Calculated properties

Q: What does r2SCAN+rVV10 give for Ni(001) in contact with Ni₂Si(210) (remark: this method failed its lab check)?
A: The work of separation is 4.17 J/m², the work of adhesion W_ad (at most 2γ_metal) is 4.17 J/m² and the equilibrium wetting angle θ_eq is 65 deg.

Q: What does r2SCAN+rVV10 give for a film of tetragonal CuAlSe₂(101) on hexagonal BaAgSb(101̄0)?
A: The work of separation is 0.55 J/m², the shortest film–substrate distance is 2.54 Å and the interface dipole is 0.51 eV.